DFT results

When HfNbMnCo(1 1 0) in F-43m (8.7 Å thick film) is calculated with TASK, the density of states within about 0.2 eV of the Fermi level is 0.810 states/eV per atom, the spin polarisation near the Fermi level is -16.77 % and the largest spin moment on one atom is 3.924 μB. When the (11-20) surface of Sc2SiSe in R-3m (11.3 Å film) is calculated with HSE12s, the density of states within about 0.2 eV of the Fermi level is 0.209 states/eV per atom. When FePdP(1 0 0) in P4/nmm (10.8 Å thick film) is calculated with LDA, the density of states within about 0.2 eV of the Fermi level is 0.882 states/eV per atom, the spin polarisation near the Fermi level is -26.14 % and the largest spin moment on one atom is 1.968 μB. We ran r²SCAN on FeCo3(11-20) in R-3m (4.9 Å thick film) and found that its density of states within about 0.2 eV of the Fermi level is 0.732 states/eV per atom, its spin polarisation near the Fermi level is -56.90 % and its largest spin moment on one atom is 3.240 μB. When MoRuGe(11-20) in P-6m2 (6.3 Å thick film) is calculated with r2SCAN+D3(BJ)+SOC, the density of states within about 0.2 eV of the Fermi level is 0.767 states/eV per atom. We ran r²SCAN on Ir3Al4(0001) in R-3m (13.5 Å thick film) and found that its density of states within about 0.2 eV of the Fermi level is 0.419 states/eV per atom. We ran r²SCAN on Ag5In4 in P-1 and found that its density of states within about 0.2 eV of the Fermi level is 0.309 states/eV per atom. When VNiGe(0 1 0) in P2_1/m (4.0 Å thick film) is calculated with LDA, the density of states within about 0.2 eV of the Fermi level is 0.810 states/eV per atom. We ran HSE06 on CaYS2 in P6_3/mmc and found that its density of states within about 0.2 eV of the Fermi level is 0.304 states/eV per atom. When a thin film exposing the (11-20) face of PtPdNi2 (thickness ~8 Å, Zn replacing the outermost Pd atoms) is calculated with r²SCAN, the density of states within about 0.2 eV of the Fermi level is 0.905 states/eV per atom, the spin polarisation near the Fermi level is -65.10 % and the largest spin moment on one atom is 0.973 μB. We ran r2SCAN+SOC on Y3Ag2Al(10-10) in P-3m1 (17.5 Å thick film) and found that its density of states within about 0.2 eV of the Fermi level is 0.685 states/eV per atom. We ran vdW-DF-cx on TiTaSb in I4/mmm and found that its density of states within about 0.2 eV of the Fermi level is 0.630 states/eV per atom.